First-principles data

CdPb2S3 (#44) / PET-MAD-S 1.6 (machine-learned potential) / wavenumber of the lowest-lying optical phonon at the Brillouin zone centre (negative if imaginary) 37.56 cm^-1
HfZrTa2Se8 (Cm), V substituting for Ta (site 2 of 2), 1 in 4 / DFT (r2SCAN) (remark: doubtful: it includes the strain energy of another functional's geometry) / energy of substitution -0.20 eV
(001)-oriented lithium hexafluorophosphate surface (#225), 14.6 Å thin film / hybrid DFT (HSE06) / calculated smallest direct gap 10.11 eV
CuFeBa4O4F4 (#65) / DFT (r2SCAN) / cell volume per atom 16.3 Å^3/atom
(001)-oriented In6AuPd5 surface (#10), 7.0 Å thin film / PET-OMAD-S (machine-learned potential) (remark: doubtful) / surface energy per unit area 0.83 J/m2
Cs4AsP5 (Cm) / DFT (r2SCAN) / cell volume per atom 37.1 Å^3/atom
Ta11Nb (C2/m), neutral Ta vacancy (site 2 of 5), 36-atom cell / DFT (r2SCAN) / electronic DOS in a window of about ±0.4 eV centered on the Fermi energy 1.228 states/eV per atom
(100)-oriented Al2AgZr2 surface (#127), 6.6 Å thin film / r²SCAN+SOC / calculated VBM–CBM gap 0.00 eV